Computed values

1. bare (100) face of TiN, Cl atom (bonded to Ga, and to Ti of the surface) of intact adsorbed GaCl3, coverage 0.86 per nm²: r2SCAN+rVV10 (remark: partly dissociated, with a bond stretched by over 18%; at best metastable, as a reacted form is lower) bond length d(Cl-Ga) 2.54 Å, Cl–Ti bond length to the surface 2.45 Å, vertical distance above the highest heavy atom of the adsorbate-free surface 2.5 Å
2. amorphous In-Zn mixed oxide with a molar In-to-Zn ratio of 1:2, O atom (neighbours Zn at 1.89 Å (which has 4 O), In at 2.06 Å (6 O), In at 2.09 Å (6 O)), defect-free, quenched sample 5, 1 eV broadening, energy scale calibrated to ZnO's measured peak: r2SCAN with half a core hole (remark: not checked against measurements; a learned potential made the glass) peak absorption cross section at the oxygen K edge (1st peak out of 3) 0.80 Mb, O K-edge XAS intensity at the top of peak 2 of 3 (as a cross section) 1.01 Mb, O K-edge absorption cross section at the 3rd of 3 peaks 0.47 Mb
3. a shorted capacitor of wurtzite Al0.86B0.14N (0001) between Ru(0001) electrodes, 8 cation planes thick, ordered alloy with zigzag chains of the rarer cation, hcp Ru strained to fit the film, single domain: TASK on r2SCAN+rVV10 geometries (remark: the same calculation in r2SCAN+rVV10 missed its lab check; an interface reacted; includes any change in the interface's bonding) change in electron Schottky barrier height on polarization reversal (P away from minus toward the electrode) -0.68 eV
4. SiO2 on (001)-oriented Si0.5Ge0.5 strained to match the silicon lattice, Si atom (bonded to 3 O at 1.62 to 1.65 Å and 1 Si at 2.56 Å; 1.3 Å from the defect's centre; 1.7 Å into the amorphous SiO2 from the interface) at an O vacancy (charge 0; 2.2 Å into the amorphous SiO2 from the interface) in a stack: r2SCAN ΔSCF on HSE06 geometries (remark: atoms' shifts narrowly missed their lab check; one small model of the interface; the alloy is an ordered stand-in; the frozen core made Si's shifts 12% too large in test molecules) ΔEB(Si 2p) relative to the same atom in the defect-free system -0.60 eV
5. one F atom replacing one O atom in amorphous In-Ga-Zn oxide (In:Ga:Zn atomic ratio 3:1:1), at an O site originally bonded to Zn at 1.96 Å, Zn at 2.06 Å, In at 2.08 Å, Zn at 2.14 Å: HSE (remark: a learned potential made the glass; not checked against measurements; one site in one model) Fermi level, counted upwards from the conduction band minimum, at which the ion takes two electrons and parts into a neutral O vacancy and a distant ion (charge +1) 0.90 eV
6. fluorinated (111) surface of cubic bixbyite In2O3, 3.4 F atoms/nm², reaction In* + 3 F* + 3 NH3(g) → In vacancy + In(NH2)3(g) + 3 HF(g) at a top In atom (originally bonded to 3 O and 3 F), 1.78 nm² cell: HSE06-D3(BJ)//r2SCAN+rVV10 (remark: r2SCAN+rVV10 missed its lab check on which materials etch) overall energy of reaction per atom etched 7.56 eV
7. amorphous Ga-Zn mixed oxide with a molar Ga-to-Zn ratio of 2:1, Ga atom (bonded to 4 O; 3.21 Å from the defect) at an O vacancy holding two H (charge 0; as two H on metals; the missing O was bonded to 2 Ga and 1 Zn; nearest metals Ga at 1.7 Å, Ga at 1.9 Å, Zn at 2.0 Å, Zn at 3.0 Å and Ga at 3.1 Å): r²SCAN (remark: such values missed their lab check; a learned potential made the glass) ⁷¹Ga NMR quadrupolar coupling parameter C_Q -12.6 MHz, electric-field-gradient (EFG) asymmetry η 0.68
8. pristine (001) facet of m-HfO2, surface Hf atom (bonded to 4 O, and to 5 C of the adsorbate; 0.7 Å below the adsorbate-free surface's top heavy atom) beside intact adsorbed Ru(EtCp)2, coverage 0.95 per nm²: r2SCAN on r2SCAN+rVV10 geometries (remark: the surface is metastable, as it has a lower form; partly dissociated, with a bond stretched by over 18%; a bond of the surface opens) net Bader charge of the hafnium atom in the ground state 2.47 e, Bader charge on Hf in the core-hole state, including the charge of the hole 2.50 e
9. rutile GeO2 (P42/mnm), Y on Ge's site, charge +1, spin 1, about C2v symmetry, nucleus: Ge with 6 O at 1.83 to 1.98 Å, 1.98 Å from the atom with the most spin, mean of 2 alike: PBEsol on HSE06 geometries (remark: not a gapped ground state in this method) nuclear quadrupole coupling constant CQ of ⁷³Ge 14.6 MHz, Voronoi spin population of the atom -0.006 electrons
10. reaction Ta(N(CH3)2)5(g) + 3 N2H4(g) → TaN(s) + 10 HCN(g) + 16 H2(g): RPBE//rev-vdW-DF2 (remark: this method missed its lab check, putting depositions too far uphill) reaction energy from total electronic energies 13.37 eV, free energy change of the reaction at 200 °C, 1 bar of each gas -5.13 eV, free energy change of the reaction at 300 °C, 1 bar of each gas -8.14 eV, free energy change of the reaction at 400 °C, 1 bar of each gas -11.18 eV
11. gas-phase dissociation W(CO)5(py) → W(CO)4(py) + CO, py: pyridine: ωB97M-V//ωB97X-D3(BJ) (remark: not checked against measurements) dissociation energy at 0 K 1.71 eV
12. bare Ru(10-10), ordered monolayer of the phosphonic acid C12H27O3P (R-PO(OH)2 → RPO3H* + ½ H2, R = dodecyl), 3.49 molecules per nm², 2 per cell: rev-vdW-DF2 (remark: this kind of calculation missed its lab check; such tilts were far too large) mean polar angle of the tail axes w.r.t. the surface normal 52.5 deg